We ran r2SCAN+rVV10 on As1 Ca1 Rh1 [P2$_{1}$3] and found that its ρ$_{calc}$ is 5.68 g/cm³, its energy relative to competing phases is 73 meV per atom, its cohesive energy E$_{c}$ is 4.63 eV/atom and its N(E$_{F}$) is 0.22 per eV per atom.
We ran r2SCAN+rVV10 on La1 O6 S1 Te1 [C2/m] and found that its ρ$_{calc}$ is 4.82 g/cm³, its energy relative to competing phases is 75 meV per atom and its cohesive energy E$_{c}$ is 5.09 eV/atom.